At the r2SCAN+rVV10 level, TiSn(PO4)2 (#11) shows a hole effective mass along b of 2.7 m₀, a hole effective mass at 2° from the a axis of 3.2 m₀ and an effective hole mass along a direction tilted 2° from the normal to the a–b plane of 22 m₀.
According to r2SCAN, La2Ir3GaGe4 (#115) has a Ge 4p partial density of states at the Fermi level per eV per Ge atom of 0.36.
At the r2SCAN level, Nb2GaC (#160) shows a lightness in the CIE L*a*b* color space of 76, a CIE a* of 0.00, a CIELAB b* of 3 and a chroma (C*_ab) of 3.
At the r2SCAN+U level, Ca2CoWO6 (#12) shows a minimum W–O interatomic distance of 1.92 Å, a minimum Co–O interatomic distance of 2.06 Å and a minimum Ca–O interatomic distance of 2.31 Å.
According to r2SCAN, Sc2Pt3In5 (#36) has a DOS(E_F) (with SOC) of 0.51 per eV per atom.
At the r2SCAN+U+rVV10 level, CaPbMnBr6 (P-31c) shows a magnetization M of 0.0 μB/atom.
At the r2SCAN+rVV10 level, Ba3SnN (#194) shows an average Bader volume of Ba of 30.1 Å^3, an average Bader volume of Sn of 60.4 Å^3 and an average Bader volume of N of 17.5 Å^3.
According to HSE06, BiGaAsO6 (#163) has a calculated bandgap of 0.0 eV.
At the r2SCAN level, Ta2Ga3Al4 (#12) shows a Ta 5d partial density of states at the Fermi level per eV per Ta atom of 0.72, a Ga 4s partial density of states at the Fermi level per eV per Ga atom of 0.032, a Ga 4p partial density of states at the Fermi level per eV per Ga atom of 0.18 and an Al 3p partial density of states at the Fermi level per eV per Al atom of 0.14.
At the r2SCAN level, ScRhIn (#62) shows an electric field gradient V_zz at In of -15.4 ×10²¹ V/m², an electric field gradient asymmetry η at the indium nucleus of 0.05, a magnitude of C_Q(In) of 287 MHz and a highest nuclear quadrupole resonance frequency of indium of 47.8 MHz.
At the r2SCAN level, Cr2RuPt9 (#123) shows a saturation magnetization of 0.18 T and a spin polarization ratio at the Fermi level of 41 %.
At the r2SCAN level, LiNbOsAl (#216) shows an Im ε_inter at ħω = 0.5 eV of 17, an Im ε_inter at ħω = 0.75 eV of 20, an Im ε_inter at ħω = 1 eV of 10, an Im ε_inter at ħω = 1.25 eV of 11, an Im ε_inter at ħω = 1.5 eV of 20 and an Im ε_inter at ħω = 2 eV of 17.
At the r2SCAN+rVV10 level, C14H24N6Rb2 (#2) shows an average Bader volume of Rb of 24.2 Å^3, an average Bader volume of C of 9.5 Å^3, an average Bader volume of N of 14.5 Å^3 and an average Bader volume of H of 5.7 Å^3.
According to r2SCAN+rVV10, CuInBr4 (#112) has a mean atoms-in-molecules (AIM) charge on Cu of 0.54 e, a mean atoms-in-molecules (AIM) charge on In of 1.43 e and a mean atoms-in-molecules (AIM) charge on Br of -0.49 e.
According to r2SCAN, Cr5Ga (#65) has a second-order elastic constant C44 of 126 GPa, a second-order elastic constant C55 of 129 GPa and a second-order elastic constant C66 of 89.4 GPa.
According to r2SCAN, Y2MgSn9 (#123) has a minimum Mg–Sn interatomic distance of 3.27 Å, a Sn–Sn nearest-neighbor distance of 3.27 Å and a minimum Y–Sn interatomic distance of 3.27 Å.